Formula & Space group & Theory & Volume [Å³ per atom] \\
\hline
B1 Cu1 Pt3 & P3m1, no. 156 & r²SCAN & 13 \\
Cs1 H3 Li2 O3 & P2₁/m, no. 11 & r²SCAN & 11 \\